Simulation summary

tetragonal MnCuAs, neutral missing arsenic atom, 24-atom supercell by GGA-PBE => average outward displacement of the defect's nearest neighbors -0.106 angstrom, max. displacement of host atoms 0.294 angstrom
GaIn$_3$Cu$_4$O$_8$ (space group #164), neutral missing indium atom (site 2 of 2), 48-atom supercell by GGA-PBEsol => average outward displacement of the defect's nearest neighbors 0.243 angstrom, max. displacement of host atoms 0.245 angstrom
SnSi$_2$ (space group #139), neutral missing tin atom, 27-atom supercell by GGA-PBEsol => average outward displacement of the defect's nearest neighbors -0.070 angstrom, max. displacement of host atoms 0.160 angstrom
SnSi$_3$ (space group #115), neutral silicon on the tin site, 32-atom supercell by GGA-PBE => average outward displacement of the defect's nearest neighbors -0.180 angstrom, max. displacement of host atoms 0.180 angstrom
Ti$_2$Ag$_2$SiGe (space group #31), neutral silicon on the silver site (next to 2 Ag, 3 Ge, 1 Si and 6 Ti), 24-atom supercell by r²SCAN => average outward displacement of the defect's nearest neighbors -0.053 angstrom, max. displacement of host atoms 0.166 angstrom
fluorite-type CoSi$_2$, neutral missing silicon atom, 24-atom supercell by GGA-PBE => average outward displacement of the defect's nearest neighbors -0.011 angstrom, max. displacement of host atoms 0.012 angstrom
AlScYN$_3$ (space group #156), neutral missing nitrogen atom (next to 3 Al and 3 Y), 24-atom supercell by GGA-PBE => average outward displacement of the defect's nearest neighbors 0.066 angstrom, max. displacement of host atoms 0.109 angstrom
HfTiN2 (space group P2/m), neutral Ti vacancy (site 2 of 2), 24-atom cell by GGA-PBE => average outward displacement of the defect's nearest neighbors 0.091 angstrom, max. displacement of host atoms 0.123 angstrom
Nb$_2$TaN$_3$ (space group #187), neutral missing niobium atom, 24-atom supercell by GGA-PBE => average outward displacement of the defect's nearest neighbors 0.087 angstrom, max. displacement of host atoms 0.118 angstrom
double perovskite NbLuBa$_2$O$_6$, neutral lutetium on the barium site, 30-atom supercell by GGA-PBE => average outward displacement of the defect's nearest neighbors -0.059 angstrom, max. displacement of host atoms 0.581 angstrom
Nb$_2$SC MAX phase, neutral carbon on the sulfur site, 32-atom supercell by GGA-PBEsol => average outward displacement of the defect's nearest neighbors -0.182 angstrom, max. displacement of host atoms 0.182 angstrom
Ir$_2$RuWO$_8$ (space group #65), neutral missing oxygen atom (next to 2 Ir and 1 Ru), 24-atom supercell by GGA-PBE => average outward displacement of the defect's nearest neighbors -0.070 angstrom, max. displacement of host atoms 0.112 angstrom
NbTi3C4 (space group R-3m), neutral C vacancy (next to 6 Ti), 32-atom cell by LDA => average outward displacement of the defect's nearest neighbors 0.083 angstrom, max. displacement of host atoms 0.087 angstrom
Zn$_5$Mg$_2$O$_7$ (space group #160), neutral missing zinc atom (site 3 of 5), 42-atom supercell by r²SCAN => average outward displacement of the defect's nearest neighbors 0.221 angstrom, max. displacement of host atoms 0.239 angstrom
GaInTe$_2$ (space group #166), neutral missing indium atom, 28-atom supercell by LDA => average outward displacement of the defect's nearest neighbors -0.074 angstrom, max. displacement of host atoms 0.188 angstrom
zinc blende AlP (space group #216), neutral phosphorus on the aluminum site, 54-atom supercell by GGA-PBEsol => average outward displacement of the defect's nearest neighbors -0.036 angstrom, max. displacement of host atoms 0.036 angstrom
SnGe$_5$Si$_2$ (space group #160), neutral silicon on the germanium site (site 4 of 5), 32-atom supercell by GGA-PBE => average outward displacement of the defect's nearest neighbors -0.040 angstrom, max. displacement of host atoms 0.045 angstrom
W$_4$Nb (space group #139), neutral missing niobium atom, 25-atom supercell by r²SCAN => average outward displacement of the defect's nearest neighbors -0.029 angstrom, max. displacement of host atoms 0.030 angstrom
ThSbSe (space group P4/nmm), neutral Sb vacancy, 24-atom cell by r²SCAN => average outward displacement of the defect's nearest neighbors -0.082 angstrom, max. displacement of host atoms 0.201 angstrom
GaAlAsBi (space group R3m), neutral Ga vacancy, 28-atom cell by LDA => average outward displacement of the defect's nearest neighbors -0.238 angstrom, max. displacement of host atoms 0.720 angstrom
Nb$_3$TaN$_4$ (space group #5), neutral niobium on the tantalum site, 32-atom supercell by GGA-PBEsol => average outward displacement of the defect's nearest neighbors 0.011 angstrom, max. displacement of host atoms 0.013 angstrom
Cu2O (space group Pn-3m), neutral Cu vacancy, 48-atom cell by GGA-PBE => average outward displacement of the defect's nearest neighbors -0.049 angstrom, max. displacement of host atoms 0.053 angstrom
ZnMgCd$_2$S$_3$Te (space group #6), neutral missing cadmium atom (next to 3 S and 1 Te), 32-atom supercell by r²SCAN => average outward displacement of the defect's nearest neighbors -0.134 angstrom, max. displacement of host atoms 0.182 angstrom
Li7Pb2 (space group Cmmm), neutral Li-on-Pb antisite (next to 13 Li and 1 Pb), 36-atom cell by r²SCAN => average outward displacement of the defect's nearest neighbors 0.067 angstrom, max. displacement of host atoms 0.129 angstrom